Computed values

BEEF-vdW + harmonic transition-state theory on rescaled rev-vdW-DF2 geometries and vibrations predicts that N in-diffusion at Si-terminated IrSi(011) (axes b < a < c, 1.3 N atoms/nm², from its most stable site up to 2.15 Å deep to that 2.15 to 4.3 Å deep) (remark: not checked against measurements; a whole plane shifted sideways, so it may depend on the slab's size) has a base-10 logarithm of the rate constant in s⁻¹ at 200 °C of 2.2, a base-10 logarithm of the rate constant in s⁻¹ at 300 °C of 4.1 and a base-10 logarithm of the rate constant in s⁻¹ at 400 °C of 5.4.

transition-state theory on HSE06-D3(BJ)//r2SCAN+rVV10 gives the reaction O-H* + MoO2Cl2 → O-MoO2Cl* + HCl at a full inhibitor layer of dichlorodimethylsilane (bound by SiMe2Cl2 + H* → SiC2H6Cl* + HCl; 2.8 per nm²) on amorphous SiO2 with 4.1 OH per nm² (1.45 nm² cell, gas at 10 Pa) (remark: not checked against measurements; one patch of a glass that a learned potential made; the slab has a lower form; with estimated vibrations) a log10 of the net turnover frequency in s⁻¹ at 250 °C, neglecting competing reactions of -4.6, a log10 of the net turnover frequency in s⁻¹ at 400 °C, neglecting competing reactions of -3.7 and a log10 of the net turnover frequency in s⁻¹ at 550 °C, neglecting competing reactions of -3.1.